DFT results

With HSE06 hybrid DFT, we obtain for tetragonal Zn2OS (I-42d) a computed width of the largest electronic gap close to EF of 2.484 eV and a computed electronic gap between occupied and empty levels of 2.484 eV. In experiments on ZnO0.5S0.5 (alloy), the band gap is 2.6 eV (films by pulsed laser deposition and ALD).